1. hP12-WB₂, substitutional Cl on the B site (Cl_B) (site 2 of 3), 1 in 32: PET-MAD-S 1.6 (machine-learned potential) substitution energy 7.9 eV
2. Cu₂La [P6/mmm, #191], substitutional Y on the La site (Y_La), 1 in 12: RPBE (remark: doubtful: it includes the strain energy of another functional's geometry) substitution energy -0.1 eV
3. NbTaN₂ [Imm2, #44], substitutional O on the N site (O_N) (next to 4 Nb and 2 Ta), 1 in 16: DFT-r2SCAN substitution energy -0.8 eV
4. TiSiC₂ [R3m, #160], substitutional Hf on the Ti site (Hf_Ti), under -1% of biaxial strain in the (0001) plane (on the ordered crystal's own axes), 1 in 16: DFT-PBEsol substitution energy 0.3 eV
5. CaBe2Ge2 [Cmme], Al substituting for Be (4-fold site), 1 in 12: DFT-PBE substitution energy 0.0 eV
6. ZrSnSe4 [P2/m], I substituting for Se (next to 2 Sn and 1 Zr), 1 in 16: DFT-PBE (remark: doubtful: it includes the strain energy of another functional's geometry) substitution energy -0.6 eV
7. SnGeO₄ [P2/c, #13], substitutional Cl on the O site (Cl_O) (next to 1 Ge and 2 Sn), 1 in 16: DFT (LDA) (remark: doubtful: it includes the strain energy of another functional's geometry) substitution energy 4.7 eV
8. ZrSiS [P4/nmm, #129], substitutional Sn on the Zr site (Sn_Zr), under -2.4% of biaxial strain in the (001) plane, 1 in 8: revTPSS (remark: doubtful: it includes the strain energy of another functional's geometry) substitution energy 5.1 eV
9. antifluorite Mg2Ge [Fm-3m], Sb substituting for Ge, 1 in 8: DFT-PBEsol substitution energy 0.0 eV
10. RuLaBa₂O₆ [R3̄, #148], substitutional Hf on the La site (Hf_La), 1 in 4: DFT-PBE (remark: doubtful) substitution energy -1.0 eV
11. wittichenite (BiCu₃S₃), substitutional Se on the S site (Se_S) (site 2 of 3), 1 in 12: revPBE+D3(BJ) (remark: doubtful: it includes the strain energy of another functional's geometry) substitution energy 0.5 eV
12. HfSSe [P2₁/m, #11], substitutional Cl on the S site (Cl_S), 1 in 8: revPBE (remark: doubtful: it includes the strain energy of another functional's geometry) substitution energy 0.1 eV
13. zinc blende GaN, substitutional C on the N site (C_N), 1 in 16: SevenNet-l3i5 (machine-learned potential) substitution energy 2.6 eV
14. HgSnSeTe [Pm, #6], substitutional In on the Hg site (In_Hg) (next to 1 Se and 5 Te), under -1.6% of biaxial strain in the (100) plane ({100} on the underlying tetragonal axes), 1 in 8: PET-OMat-S (machine-learned potential) (remark: doubtful: it includes the strain energy of another functional's geometry) substitution energy -0.7 eV
15. ScSbSe₂Te [R3m, #160], substitutional Br on the Se site (Br_Se) (6-fold site), 1 in 14: MACE-MPA-0+D3(BJ) (machine-learned potential) substitution energy 0.1 eV
16. Cd6SSe5 [P3m1], Te substituting for Se (site 3 of 5), 1 in 15: r²SCAN+rVV10 (remark: doubtful: it includes the strain energy of another functional's geometry) substitution energy 0.5 eV